HSE06 on r2SCAN geometries gives an O atom (bonded to 1 In and 3 Zn; 3.65 Å from the defect) at interstitial H (charge +1; as a hydroxyl; nearest metals Ga at 2.5 Å, Zn at 2.7 Å, Zn at 2.7 Å, In at 2.8 Å and Zn at 2.8 Å) in InGaZnO4 quenched into the amorphous state at 3 K ps⁻¹ (remark: such values missed their lab check; a learned potential made the glass) a ¹⁷O NMR quadrupolar coupling parameter C_Q of -1.85 MHz.